Calculated properties

When the (100) surface plane of BaAl4 in I4/mmm, #139 (6.8 Å film) is calculated with DFT-PBEsol, the density of states within about 0.2 eV of the Fermi level is 0.639 states/eV per atom. We ran DFT-r2SCAN on TiNiGe2 in Pmn21, #31 and found that its volume is 14.7 Å³ per atom. We ran DFT-r2SCAN on the (100) surface plane of NbMo5 in P2/m, #10 (8.3 Å film) and found that its work function is 3.94 eV. When a (11-20)-oriented film of AuAg (about 7 Å thick) is calculated with rSCAN, the work function is 4.76 eV.